Calculated properties

Crystal  Symmetry  Functional  Formation energy [eV per atom]
KNa2AuS2  No. 58  r2SCAN+rVV10  -1.03
WIr2  No. 63  r²SCAN  -0.27
Zr3PdPt2Al3  No. 189  r²SCAN  -1.03
C5H8N2S  No. 63  r2SCAN+rVV10  -0.09
Sr2RhGa  No. 160  r2SCAN+rVV10  -0.49
Cd2FeIrO6  P21/c  r2SCAN+U  -1.26
Mg6PtAg  No. 166  r²SCAN  -0.30
Ac2CdTcO6  No. 12  r²SCAN  -2.65